Q: What does hybrid DFT (HSE06) give for a substitutional iron impurity in silicon (spin state with total moment 3 μB for defect charge +1 and 4 μB for defect charge 0) (remark: the spin is unsure; such values missed their lab check)?
A: The lattice relaxation energy in charge state +1, starting from the relaxed structure of charge state 0 is 0.07 eV, the Huang–Rhys factor for lattice relaxation after the charge-state change 0 → +1, evaluated in charge state +1 is 3.5, the ħΩ (charge +1, +1/0 configuration coordinate) is 19 meV, the lattice relaxation energy in charge state 0, starting from the relaxed structure of charge state +1 is 0.08 eV, the Huang–Rhys factor for lattice relaxation after the charge-state change +1 → 0, evaluated in charge state 0 is 4.0 and the ħΩ (charge 0, +1/0 configuration coordinate) is 19 meV.

Q: What does B2GP-PLYP-D3(BJ)//ωB97X-D3(BJ) give for the gas-phase dissociative ionization e⁻ + SnH2(NCMe) → SnH(NCMe)⁺ + H + 2 e⁻ (NCMe: acetonitrile) (remark: not checked against measurements)?
A: The thermochemical threshold Eth(0 K) is 8.42 eV.

Q: What does LAK on r2SCAN geometries give for a Ga atom (bonded to 4 O at 1.84 to 1.88 Å) in amorphous InGaZnO4 (a-InGaZnO4) (defect-free, melt-quenched sample 3) (remark: such values missed their lab check; a learned potential made the glass)?
A: The ⁷¹Ga quadrupole coupling constant (C_Q) is -14.8 MHz.

Q: What does DFT (r2SCAN) give for O vacancy near the amorphous Al2O3/amorphous InGaZn4O7 interface (0.1 Å into the amorphous Al2O3 from interface 1, total charge +2, reaction: H in the O vacancy + H on a nearby anion → the vacancy + H2) (remark: one path at one site in one model; an end point may not be fully relaxed; more than one step, with one saddle converged; the path dips below its start; only H's modes are counted; not checked against measurements)?
A: The change in forward barrier height due to zero-point energy, for hydrogen is -0.137 eV, the zero-point energy correction to the forward activation energy, with deuterium is -0.097 eV, the ZPVE correction to the reverse reaction barrier with H is -0.093 eV, the ΔZPE of the reverse barrier with deuterium is -0.066 eV, the reaction-energy shift from zero-point motion for ¹H is -0.044 eV and the ΔE_ZPE (reaction, D) is -0.031 eV.

Task: estimate the DFT (r2SCAN) result for an O atom (neighbours Ga at 1.81 Å (which has 4 O), In at 2.12 Å (5 O), In at 2.16 Å (5 O); 3.39 Å from the defect) at an O vacancy (charge 0; the missing O was bonded to 4 In; nearest metals In at 1.9 Å, In at 2.1 Å, In at 2.3 Å, In at 3.0 Å and Ga at 3.2 Å) in amorphous In-Ga oxide (In:Ga = 3:1) (remark: not checked against measurements; a learned potential made the glass; it may ionize in a larger cell; with the core hole its sign may differ).
Answer: initial-state contribution to the O 1s binding energy shift from the average over O atoms in the defect-free film -0.26 eV and defect-induced initial-state shift in the O 1s binding energy of the same atom -0.49 eV

Q: What does RPBE//rev-vdW-DF2 give for CH3CH(CH3)NC(CH3)NC(CH2)CH2* + O* → CH3C(CH3)NC(CH3)NC(CH2)CH2* + OH* on Cu(111)?
A: The activation energy relative to the separately adsorbed reactants is 0.90 eV.

Q: What does r2SCAN+rVV10 give for SiH4 adsorbed on bare InP(110) (coverage 0.68 per nm², intact)?
A: The surface deformation energy is 0.01 eV, the deformation energy of the adsorbate is 0.01 eV, the interaction energy (E_int) of the distorted fragments, adsorbate and surface is -0.38 eV, the Ec^nl contribution to E_ads is -0.15 eV, the adsorption ΔZPE is 0.03 eV and the highest harmonic wavenumber of the adsorbate is 2258 cm-1.

Q: What does r2SCAN-D4//PBE0-D3(BJ) give for the gas-phase reaction Cr(CO)5 → Cr(CO)4 + CO (remark: this method missed its lab check)?
A: The bond dissociation enthalpy, ΔH_298 is 180.7 kJ mol⁻¹.

Q: What does r2SCAN+rVV10 give for an N atom (bonded to C and Ta) of gaseous (tert-butylimido)tris(ethylmethylamido)tantalum (Ta(NtBu)(NEtMe)3) (isolated-molecule calculation)?
A: The N-C bond distance is 1.43 Å and the N-Ta bond distance is 1.78 Å.

Task: estimate the hybrid DFT (HSE06) result for Sb on N's site in β-Si3N4 (space group P63/m) (charge +1, spin 1/2, on the N site with 3 Si at a mean 1.74 Å, about Cs symmetry, nucleus: Sb with 3 Si at 2.41 to 2.61 Å and 2 N at 2.69 Å, part of the defect and with the most spin) (remark: this charge is never the stable one).
Answer: CQ(¹²¹Sb) -421 MHz, asymmetry parameter η 0.33, spin-up minus spin-down electron count in the atom's Voronoi cell 0.362 electrons, integrated s spin density inside the atomic PAW sphere 0.007 electrons, p-projected spin magnetization within the atom's PAW sphere 0.266 electrons and d-orbital spin population in the atom's PAW sphere 0.010 electrons

Task: estimate the HSE06 ΔSCF on r2SCAN geometries result for an In atom (with a share of the trapped electrons; neighbours O at 2.16, 2.21 and 2.46 Å; nearest metal Ga at 3.00 Å; 1.43 Å from the defect) at an O vacancy (charge 0; the missing O was bonded to 3 In and 1 Ga; nearest metals In at 1.4 Å, Ga at 2.1 Å, In at 2.3 Å, In at 2.6 Å and Zn at 3.3 Å) in non-crystalline In–Ga–Zn oxide with [In]:[Ga]:[Zn] = 3:2:1 (remark: not checked against measurements; a learned potential made the glass; it may ionize in a larger cell).
Answer: indium 3d core-level binding energy minus its mean value in the film without defects -0.51 eV

Q: What does B2GP-PLYP-D3(BJ)//ωB97X-D3(BJ) give for the polar dissociation of an isolated WHF5 molecule to WF5⁺ and H⁻ by electron impact (remark: not checked against measurements)?
A: The thermochemical threshold Eth(0 K) is 10.43 eV.

Q: What does HISS give for Al_In + H near the interface of amorphous Al2O3 on amorphous In3GaZn2O8 (6.6 Å from interface 1 on the amorphous In3GaZn2O8 side) (remark: one site in one model; includes a wider rearrangement of the stack; the same calculation in HSE06 missed its lab check)?
A: The thermodynamic transition level ε(+3/+1) relative to the valence band maximum of amorphous In3GaZn2O8 is 1.22 eV.

Task: estimate the r2SCAN+rVV10 result for a shorted capacitor of polar (Pca21) Hf0.5Zr0.5O2 (001) between Si-ended MoSi2(001) electrodes (8 cation planes thick, ordered alloy, tetragonal MoSi2 strained to fit the film, abrupt single-domain model, polarization counted from cubic fluorite, at the interface that the polarization points toward) (remark: not checked against measurements; the film reconstructed here).
Answer: distance between the film's outermost cation plane and the first electrode plane 2.31 Å, vertical buckling in the electrode's terminating layer at the interface 0.07 Å, Bader charge per unit area of the electrode half nearer the interface -0.24 e/nm², average Bader charge per O atom in the film's outermost O layer -1.41 e and height of the film's outermost O atom relative to its last cation plane 0.63 Å

Q: What does DFT (r2SCAN) give for an O atom (bonded to 3 In; 2.89 Å from the defect) at interstitial H (charge -1; as a hydroxyl; nearest metals Zn at 2.4 Å, Ga at 2.9 Å, In at 2.9 Å, In at 2.9 Å and In at 3.0 Å) in non-crystalline In–Ga–Zn oxide with [In]:[Ga]:[Zn] = 2:1:1 (remark: not checked against measurements; a learned potential made the glass; it may ionize in a larger cell; metals trap two of the electrons, and in HSE06 such forms are almost never as stable as charge +1; without the cell's charged background, about 0.2 eV higher per unit of positive charge; with the core hole its sign may differ)?
A: The initial-state contribution to the O 1s binding energy shift from the average over O atoms in the defect-free film is -0.53 eV and the defect-induced initial-state shift in the O 1s binding energy of the same atom is -0.18 eV.

Q: What does HSE06 on r2SCAN geometries give for an O atom (neighbours Ga at 1.83 Å (which has 4 O), Ga at 1.85 Å (3 O), Zn at 1.97 Å (4 O); 2.92 Å from the defect) at an O vacancy (charge +1; the missing O was bonded to 1 In, 1 Ga and 2 Zn; nearest metals Ga at 1.8 Å, Zn at 2.0 Å, In at 2.5 Å, Zn at 2.6 Å and Ga at 3.2 Å) in amorphous In-Ga-Zn oxide (In:Ga:Zn = 1:1:4) (remark: not checked against measurements; a learned potential made the glass; this form is never the stable one in HSE06)?
A: The isotropic hyperfine interaction constant of the ¹⁷O nucleus is -26.6 MHz, the ¹⁷O hyperfine coupling Axx (smallest-magnitude principal value) is -14.8 MHz, the principal value of A(¹⁷O) with the second-largest magnitude is -15.2 MHz and the principal ¹⁷O hyperfine coupling constant of largest magnitude is -49.7 MHz.

Task: estimate the scalar-relativistic r2SCAN result for an isolated neutral Br–Tl atom pair (lowest-lying state found, unrestricted orbitals).
Answer: 2M_S at R = 1 Å 0.00, 2M_S at R = 1.1 Å 0.00, 2M_S at R = 1.2 Å 0.00, 2M_S at R = 1.3 Å 0.00, 2M_S at R = 1.4 Å 0.00 and 2M_S at R = 1.5 Å 0.00

Task: estimate the ωB97M-V/SMD//B3LYP-D4 with no outer waters result for the aqueous conversion of [SbF2(OH)(H2O)2] (distorted square pyramidal, singlet) to [SbF2(OH)] (trigonal pyramidal, singlet) (liquid water as the balancing species) (remark: not checked against measurements).
Answer: standard Gibbs energy change (ΔG°, 25 °C) -17.3 kJ mol⁻¹

Task: estimate the LAK on r2SCAN geometries result for a Ga atom (neighbours O at 1.79, 1.85, 1.85 and 2.13 Å; nearest metal Ga at 2.82 Å; 2.05 Å from the defect) at an O vacancy (charge +1; the missing O was bonded to 2 Ga and 2 Zn; nearest metals Ga at 2.0 Å, Ga at 2.1 Å, Zn at 2.5 Å, Zn at 2.7 Å and Ga at 3.1 Å) in amorphous Ga-Zn oxide (Ga:Zn = 5:1) (remark: a learned potential made the glass; this form is never the stable one in HSE06).
Answer: local s spin magnetization inside the PAW sphere 0.005 electrons, p-projected spin density integrated over the atomic PAW sphere 0.002 electrons and d-projected spin population within the atomic PAW sphere 0.000 electrons

Task: estimate the dielectric-dependent range-separated hybrid r2SCAN result for Nb-for-W substitution in a freestanding 2H-phase WS2 monolayer (remark: depends on the cell's size; a charge is only barely stable; such values missed their lab check).
Answer: (+/0) level relative to the valence band maximum 0.07 eV, (+/0) level's depth below the conduction band minimum 2.86 eV and CTL (+1/0) w.r.t. vacuum -6.36 eV

Task: estimate the r2SCAN ΔSCF on r2SCAN+rVV10 geometries result for a surface N atom (bonded to 5 Ti, and to Mo of the adsorbate; level with the adsorbate-free surface's top heavy atom) beside the adsorbed product of the step MoCl5 → MoCl4* + Cl* on bare TiN(100) (coverage 0.86 per nm²) (remark: its lab check passed, but had no case like this; the product may have lower forms).
Answer: EB(N 1s) (EF = 0, calibrated to one experimental line) 397.73 eV, N 1s binding energy shift relative to the substrate peak 0.51 eV, initial-state N 1s chemical shift referenced to the substrate signal 0.58 eV and final-state contribution to the N 1s core-level shift relative to the substrate peak -0.07 eV

Q: What does r2SCAN with HSE06 band edges give for a niobium-on-magnesium substitution in magnesium oxide (optimal growth conditions for doping, Nb at 0 eV and Mg at -1.46 eV on a chemical-potential scale where the pure elements are 0) (remark: an unsure finite-size correction; not checked against measurements)?
A: The defect formation energy at the valence band maximum (q = +3) is -8.21 eV.

Q: What does B2GP-PLYP-D3(BJ)//ωB97X-D3(BJ) give for the electron-induced loss of a singly charged fluorine cation from gas-phase SiF2(NH2) leaving neutral SiF(NH2) and 2 free electrons (remark: not checked against measurements)?
A: The thermochemical threshold Eth(0 K) is 21.91 eV.

Task: estimate the r2SCAN+rVV10 result for the band of the bend of OH bonded to two Al (the higher in wavenumber of 2 such; one mode per cell) at the reacting site before the step O-H* + SiH3(NSi2H6) → O-SiH3* + disilazane on hydroxylated α-Al2O3(0001) surface with 15.3 bridging OH groups per nm² (1.4 nm² surface cell) (remark: not checked against measurements).
Answer: absolute IR intensity A per cell (E-field perpendicular to the surface) 1.8 km/mol

Task: estimate the ωB97M-V//ωB97X-D3(BJ) result for the gas-phase dissociation InBr3(thf)⁺ → InBr2(thf)⁺ + Br (thf: tetrahydrofuran) (remark: not checked against measurements).
Answer: E_diss at 0 K 0.70 eV

Q: What does ωB97M-V//ωB97X-D3(BJ) give for the NCl2 + Br channel of gas-phase NCl2Br dissociation (remark: not checked against measurements)?
A: The BDE at 0 K is 0.96 eV.

Task: estimate the PBE0-D3(BJ)//ωB97X-D3(BJ) result for gaseous RhH(PF3)4 (name: hydridotetrakis(trifluorophosphine)rhodium) (remark: not checked against measurements).
Answer: VIE 9.38 eV, adiabatic ionization energy 8.20 eV, AEA 1.08 eV and anion vertical electron detachment energy (VEDE) 2.61 eV

Q: What does DFT (r2SCAN) give for O_i defect in amorphous In-Ga-Zn oxide, cation ratio In:Ga:Zn = 10:1:1 (peroxide configuration when the defect charge is 0, one O coordinated to In at 2.13 and 2.20 Å, the other to In at 2.14, 2.29 and 2.47 Å) (remark: a learned potential made the glass; not checked against measurements, and a related check on crystals missed; a single hole may be bound too weakly; one site in one model)?
A: The (0/−) level's depth below the conduction band minimum is 0.88 eV, the (−/2−) level's depth below the conduction band minimum is 0.47 eV, the (0/−) level relative to the valence band maximum is 0.21 eV and the (−/2−) level relative to the valence band maximum is 0.62 eV.

Q: What does r2SCAN+rVV10 give for an unsupported (101) nanosheet comprising 8 cationic layers of orthorhombic Pbcn-ZrO2 (Miller indices referred to a 5.0 × 5.6 × 5.2 Å cell, 3 H2O adsorbed per 41 Å² surface cell on each side) (remark: not checked against measurements; the Pbcn crystal isn't quite a minimum)?
A: The distance between cation planes 1 and 2, counting inward from the surface (average of top and bottom faces) is 1.544 Å, the distance between cation planes 2 and 3, counting inward from the surface (average of top and bottom faces) is 2.002 Å, the distance between cation planes 3 and 4, counting inward from the surface (average of top and bottom faces) is 1.595 Å and the distance between cation planes 4 and 5, counting inward from the surface (average of top and bottom faces) is 1.992 Å.

Q: What does DFT-PBEsol give for the band of the bend of HfH bonded to five C, N and O (mixed with the torsion of OH bonded to Si; one mode per cell) at the reacting site after the step O-Hf(C5H5)(NMe2)2* → O-HfH(C5H5)(NMe2)* + MeN=CH2 (earlier: HfCp(NMe2)3 binds at O-H and loses NMe2 as HNMe2) on hydroxylated α-cristobalite SiO2(101) (single silanols, 4.9 OH/nm²) (1.6 nm² surface cell) (remark: not checked against measurements; the product may have lower forms; rough, from few k-points)?
A: The IR band intensity per simulation cell (sum over both field directions parallel to the surface) is 190 km/mol.

Task: estimate the HSE06//r2SCAN+rVV10 result for initially bare wurtzite ZnO(10-10) with 6.0 × 10¹⁴ O cm⁻² each replaced by 2 Cl (1.34 nm² supercell).
Answer: VBM of the upper half of the slab vs. vacuum -8.23 eV and E_CBM − E_vac for the slab's top half -4.30 eV

Q: What does ωB97X-D3(BJ) give for gaseous RuO (name: ruthenium monoxide)?
A: The zero-point energy correction is 0.058 eV and the harmonic wavenumber (ωe) is 937 cm-1.